Calculated properties

formula  symmetry  method  result  observed
L12 AuCu3  -  r2SCAN  Poisson's ratio (Voigt–Reuss–Hill average) 0.356; aggregate compressional wave velocity VP 4.339 km s⁻¹; transverse sound velocity vt of the polycrystalline aggregate 2.053 km s⁻¹; Debye temperature from elastic constants 290.9 K  Debye temperature = 284 K
WSi  P213  r2SCAN  Poisson's ratio (Voigt–Reuss–Hill average) 0.270; aggregate compressional wave velocity VP 5.922 km s⁻¹; transverse sound velocity vt of the polycrystalline aggregate 3.325 km s⁻¹; Debye temperature from elastic constants 453.1 K  -
Rh7Ag  Fm-3m  HSE06  Poisson's ratio (Voigt–Reuss–Hill average) 0.290; aggregate compressional wave velocity VP 5.851 km s⁻¹; transverse sound velocity vt of the polycrystalline aggregate 3.182 km s⁻¹; Debye temperature from elastic constants 439.4 K  -
HfNbF6  Fm-3m  WC  Poisson's ratio (Voigt–Reuss–Hill average) 0.378  -